Compound & Space group & System & Theory & Remark & Result \\
\hline
HfTiO$_{4}$ & Pc & (010) face, 5.3 Å film & PBEsol & doubtful: the cells may differ in a second way, such as a distortion that only some of them made, so their differences needn't come from the stated change & mean nearest-neighbour distance 1.872 angstrom; minimum distance between any two atoms 1.811 angstrom \\
CoNiSi$_{2}$ & - & (110) thin film, about 9 Å thick ({110} on the underlying tetragonal axes), with Au for the outermost Co & PBE & - & mean nearest-neighbour distance 2.325 angstrom; thickness excluding van der Waals radii 8.006 angstrom; minimum distance d$_{min}$ from a substitution site to any atom in the rest of the slab 2.394 angstrom \\
alpha-PbF$_{2}$ & - & (010) face, 7.7 Å film & PBEsol & - & mean nearest-neighbour distance 2.348 angstrom; slab thickness between the outermost nuclei 6.177 angstrom; minimum distance between any two atoms 2.293 angstrom \\
LiGaTe$_{2}$ & - & (11$\bar{2}$0) thin film, about 11 Å thick (on the ordered crystal's own axes), with S for the outermost Te & PBE & - & mean nearest-neighbour distance 2.481 angstrom; thickness excluding van der Waals radii 9.053 angstrom; minimum distance d$_{min}$ from a substitution site to any atom in the rest of the slab 2.182 angstrom \\